DFT results

Compound  Space group  Functional  Remark  Energy of mixing from CsKNO8Br and KRbNO8Br in the I-4m2 structure [meV/atom]
ordered Cs0.5KRb0.5NO8Br  C222, #21  MACE-MPA-0 (machine-learned potential)  doubtful: the cell and its end members may not have kept one structure  0.260